Calculated properties

AM05 run on monoclinic Sc₆Pt₄AlGa intermetallic (space group C2/m) (remark: doubtful: it includes the strain energy of another functional's geometry) finished: E_f = -0.98 eV atom⁻¹